| crystal | case | theory | remark | result |
|---|---|---|---|---|
| amorphous InGaZnO₄ (a-InGaZnO₄) | Zn atom (bonded to 4 O; 3.92 Å from the defect) at an O vacancy with one H 2.3 Å away (charge +1; as H on metal; the missing O was bonded to 1 In, 1 Ga and 2 Zn; the metals nearest to the vacant site are Ga at 2.0 Å, Zn at 2.2 Å, Zn at 2.4 Å, In at 3.0 Å and Ga at 3.1 Å) | LAK on r2SCAN geometries | such values missed their lab check; a learned potential made the glass | quadrupole coupling C_Q of ⁶⁷Zn 28.4 MHz |
| amorphous In-Zn mixed oxide with a molar In-to-Zn ratio of 1:3 | Zn atom (neighbours O at 1.96, 2.08, 2.09 and 2.22 Å; H at 1.88 Å; nearest metal Zn at 2.96 Å; 1.88 Å from the defect) at an O vacancy holding one H (charge +1; as H on metal; the missing O was bonded to 4 Zn; nearest metals Zn at 1.9 Å, Zn at 2.0 Å, Zn at 2.0 Å, Zn at 3.0 Å and Zn at 3.5 Å) | r²SCAN | such values missed their lab check; a learned potential made the glass | quadrupole coupling C_Q of ⁶⁷Zn 13.5 MHz; field-gradient asymmetry η 0.67 |
| amorphous In-Ga-Zn oxide (In:Ga:Zn = 5:1:6) | Zn atom (bonded to 3 O and 1 H; to 4 O without the defect; 1.76 Å from the defect) at an O vacancy holding two H (charge 0; as two H on metals; the missing O was bonded to 1 In and 2 Zn; nearest metals Zn at 1.9 Å, In at 2.1 Å, Zn at 2.1 Å, Zn at 2.8 Å and Zn at 3.0 Å) | LAK on r2SCAN geometries | such values missed their lab check; a learned potential made the glass; includes a lasting rearrangement of the glass | quadrupole coupling C_Q of ⁶⁷Zn -39.4 MHz |
| amorphous phase of In-Ga-Zn-O with 3:1:1 cation stoichiometry | Zn atom (with a share of the trapped electrons; neighbours O at 1.98, 2.02 and 2.06 Å; nearest metal In at 2.55 Å; 1.66 Å from the defect) at an O vacancy holding one H (charge -1; as H on metal; the missing O was bonded to 2 In and 2 Zn; nearest metals Zn at 1.7 Å, In at 1.9 Å, Zn at 2.2 Å, In at 2.4 Å and Zn at 3.3 Å) | LAK on r2SCAN geometries | such values missed their lab check; a learned potential made the glass; it may ionize in a larger cell; metals trap two of the electrons, and in HSE06 such forms are almost never as stable as charge +1 | quadrupole coupling C_Q of ⁶⁷Zn 12.1 MHz; field-gradient asymmetry η 0.81 |
| amorphous phase of In-Ga-Zn-O with 1:3:6 cation stoichiometry | Zn atom (bonded to 3 O; to 4 O without the defect; 1.99 Å from the defect) at an O vacancy holding one H (charge -1; as H on metal; the missing O was bonded to 1 In, 1 Ga and 2 Zn; nearest metals Zn at 1.5 Å, Ga at 1.7 Å, Zn at 2.0 Å, In at 2.6 Å and Ga at 3.5 Å) | r²SCAN | such values missed their lab check; a learned potential made the glass; metals trap two of the electrons, and in HSE06 such forms are almost never as stable as charge +1 | quadrupole coupling C_Q of ⁶⁷Zn 30.7 MHz; field-gradient asymmetry η 0.27 |
| amorphous phase of In-Ga-Zn-O with 1:4:1 cation stoichiometry | Zn atom (bonded to 4 O; 2.77 Å from the defect) at an O vacancy with one H 2.5 Å away (charge +1; as H on metal; the missing O was bonded to 3 Ga; the metals nearest to the vacant site are Ga at 1.8 Å, Ga at 2.2 Å, Ga at 2.3 Å, Zn at 2.8 Å and Ga at 3.1 Å) | r²SCAN | such values missed their lab check; a learned potential made the glass | quadrupole coupling C_Q of ⁶⁷Zn 26.6 MHz; field-gradient asymmetry η 0.31 |
| amorphous phase of In-Ga-Zn-O with 2:1:2 cation stoichiometry | Zn atom (bonded to 4 O at 1.96 to 2.05 Å), defect-free, melt-quenched sample 7 | LAK on r2SCAN geometries | such values missed their lab check; a learned potential made the glass | quadrupole coupling C_Q of ⁶⁷Zn -16.3 MHz |
| amorphous In-Ga-Zn oxide (In:Ga:Zn = 1:1:2) | Zn atom (bonded to 4 O at 1.87 to 2.09 Å), defect-free, quenched sample 7 | LAK on r2SCAN geometries | such values missed their lab check; a learned potential made the glass | quadrupole coupling C_Q of ⁶⁷Zn -22.3 MHz |
| amorphous In-Ga-Zn oxide (In:Ga:Zn = 2:1:3) | Zn atom (bonded to 4 O at 1.97 to 2.07 Å), defect-free, quenched sample 7 | r2SCAN with semicore states | such values missed their lab check; a learned potential made the glass | quadrupole coupling C_Q of ⁶⁷Zn -17.8 MHz |
| amorphous Ga-Zn mixed oxide with a molar Ga-to-Zn ratio of 1:5 | Zn atom (bonded to 4 O; to 5 O without the defect; 2.38 Å from the defect) at an O vacancy holding one H (charge -1; as H on metal; the missing O was bonded to 5 Zn; nearest metals Zn at 2.0 Å, Zn at 2.0 Å, Zn at 2.2 Å, Zn at 2.4 Å and Zn at 2.5 Å) | r²SCAN | such values missed their lab check; a learned potential made the glass; it may ionize in a larger cell; metals trap two of the electrons, and in HSE06 such forms are almost never as stable as charge +1 | quadrupole coupling C_Q of ⁶⁷Zn -19.9 MHz; field-gradient asymmetry η 0.71 |
| amorphous Ga-Zn mixed oxide with a molar Ga-to-Zn ratio of 5:1 | Zn atom (bonded to 4 O; to 5 O without the defect; 3.56 Å from the defect) at an O vacancy holding one H (charge -1; as H on metal; the missing O was bonded to 3 Ga; nearest metals Ga at 1.8 Å, Ga at 1.8 Å, Ga at 1.9 Å, Zn at 3.6 Å and Ga at 3.6 Å) | LAK on r2SCAN geometries | such values missed their lab check; a learned potential made the glass; metals trap two of the electrons; the sign means little, as η is near 1 | quadrupole coupling C_Q of ⁶⁷Zn -22.6 MHz |
| amorphous Ga-Zn mixed oxide with a molar Ga-to-Zn ratio of 1:2 | Zn atom (neighbours O at 1.98 and 2.10 Å; H at 1.56 Å; nearest metal Zn at 2.71 Å; 1.56 Å from the defect) at an O vacancy with one H 2.6 Å away (charge -1; as H on metal; the missing O was bonded to 4 Zn; the metals nearest to the vacant site are Zn at 1.5 Å, Zn at 1.6 Å, Zn at 1.8 Å, Zn at 2.1 Å and Zn at 3.5 Å) | LAK on r2SCAN geometries | such values missed their lab check; a learned potential made the glass; metals trap two of the electrons, and in HSE06 such forms are almost never as stable as charge +1; the sign means little, as η is near 1 | quadrupole coupling C_Q of ⁶⁷Zn 31.4 MHz; field-gradient asymmetry η 0.96 |
| amorphous In-Zn mixed oxide with a molar In-to-Zn ratio of 2:1 | Zn atom (bonded to 4 O; 3.59 Å from the defect) at interstitial H (charge -1; as H on metal; nearest metals Zn at 1.6 Å, Zn at 1.7 Å, In at 2.9 Å, In at 3.3 Å and Zn at 3.6 Å) | HSE06 on r2SCAN geometries | such values missed their lab check; a learned potential made the glass; usually not the lowest form at this charge; includes a lasting rearrangement of the glass | quadrupole coupling C_Q of ⁶⁷Zn 22.2 MHz |
| amorphous In-Zn oxide (In:Zn = 1:2) | Zn atom (bonded to 4 O; 3.21 Å from the defect) at interstitial H (charge -1; as H on metal; nearest metals Zn at 1.6 Å, Zn at 1.7 Å, Zn at 3.2 Å, Zn at 3.2 Å and Zn at 3.2 Å) | LAK on r2SCAN geometries | such values missed their lab check; a learned potential made the glass; usually not the lowest form at this charge | quadrupole coupling C_Q of ⁶⁷Zn 18.2 MHz |
| amorphous phase of In-Ga-Zn-O with 3:2:1 cation stoichiometry | Zn atom (neighbours O at 1.85, 1.92 and 1.94 Å; nearest metal Ga at 2.90 Å; 2.46 Å from the defect) at an O vacancy (charge +2; the missing O was bonded to 3 In and 1 Zn; nearest metals In at 2.3 Å, In at 2.3 Å, Zn at 2.5 Å, In at 2.5 Å and Ga at 3.4 Å) | HSE06 on r2SCAN geometries | such values missed their lab check; a learned potential made the glass; includes a lasting rearrangement of the glass | quadrupole coupling C_Q of ⁶⁷Zn 48.4 MHz; field-gradient asymmetry η 0.39 |
| amorphous Ga-Zn mixed oxide with a molar Ga-to-Zn ratio of 1:1 | Zn atom (bonded to 4 O; 3.40 Å from the defect) at an O vacancy holding one H (charge -1; as H on metal; the missing O was bonded to 2 Ga and 1 Zn; nearest metals Ga at 1.2 Å, Ga at 1.7 Å, Zn at 2.7 Å, Ga at 3.5 Å and Zn at 3.6 Å) | HSE06 on r2SCAN geometries | such values missed their lab check; a learned potential made the glass; metals trap two of the electrons | quadrupole coupling C_Q of ⁶⁷Zn 23.7 MHz |